| crystal | space group | case | method | density of states within about 0.4 eV of the Fermi level [states/eV per atom] |
|---|---|---|---|---|
| Zr5TaGe4 | #83 | neutral germanium self-interstitial, 30-atom host supercell | AM05 | 0.523 |